Calculated properties

Cr2Tb2C3 [C2/m]; DFT-r2SCAN; elastic constant (C46): 19.0 GPa